When H as an interstitial at the interface of TiSi(001) on Si(111) (1.95×10¹⁴ per cm²) is calculated with r2SCAN (remark: an idealized interface; this method failed its lab check), the dopant-induced shift of the electron Schottky barrier is -0.03 eV.
We ran HSE06 on fluorine on an interstitial interface site of an Er3Si5(11-21) film on Si(001) (1.69 × 10¹⁴ atoms per square centimeter) (remark: a coarse k-mesh; a lone dopant may differ; an idealized interface; the same calculation in r2SCAN failed its lab check) and found that its dopant-induced shift of the electron Schottky barrier is 0.02 eV.